NaMgHgF$_5$ (C2/c, no. 15); DFT-r2SCAN; per-atom electron population of the occupied Hg(5d) states: 9.9; occupied Hg 5d band center relative to the valence band maximum: -3.77 eV; per-atom electron population of the occupied F(2p) states: 5.8; occupied F 2p band center relative to the valence band maximum: -1.68 eV
C14H8Cl2N2O (P-1); r2SCAN+rVV10; per-atom electron population of the occupied C(2p) states: 2.7; occupied C 2p band center relative to the valence band maximum: -4.69 eV; per-atom electron population of the occupied H(1s) states: 0.7; occupied H 1s band center relative to the valence band maximum: -5.52 eV; per-atom electron population of the occupied O(2p) states: 4.1; occupied O 2p band center relative to the valence band maximum: -5.52 eV
MnVS$_4$ (P2/m, no. 10); r2SCAN+rVV10; per-atom electron population of the occupied Mn(3d) states: 5.3; Mn 3d-band center vs. E$_F$ (occupied states): -3.59 eV; per-atom electron population of the occupied V(3d) states: 3.7; V 3d-band center vs. E$_F$ (occupied states): -2.58 eV; per-atom electron population of the occupied S(3p) states: 4.5; S 3p-band center vs. E$_F$ (occupied states): -3.23 eV
CrMnPtGa (F$\bar{4}$3m, no. 216); DFT-r2SCAN; per-atom electron population of the occupied Ga(4s) states: 1.2; Ga 4s-band center vs. E$_F$ (occupied states): -7.62 eV; per-atom electron population of the occupied Ga(4p) states: 2.7; Ga 4p-band center vs. E$_F$ (occupied states): -4.04 eV
Cu6ZnIn (Pmm2); DFT-r2SCAN; per-atom electron population of the occupied In(5p) states: 3.0; In 5p-band center vs. E$_F$ (occupied states): -3.87 eV
Sc2GeSi (P21/m); DFT-r2SCAN; per-atom electron population of the occupied Si(3p) states: 3.1; Si 3p-band center vs. E$_F$ (occupied states): -3.16 eV
ScZr$_2$ZnN (P4/mmm, no. 123); DFT-r2SCAN; per-atom electron population of the occupied Sc(3d) states: 1.9; Sc 3d-band center vs. E$_F$ (occupied states): -2.03 eV; per-atom electron population of the occupied Zr(4d) states: 3.1; Zr 4d-band center vs. E$_F$ (occupied states): -2.11 eV; per-atom electron population of the occupied Zn(3d) states: 9.9; Zn 3d-band center vs. E$_F$ (occupied states): -6.94 eV
Ba$_2$Zn$_2$Sb$_3$ (C2/m, no. 12); r2SCAN+rVV10; per-atom electron population of the occupied Sb(5p) states: 4.6; Sb 5p-band center vs. E$_F$ (occupied states): -2.42 eV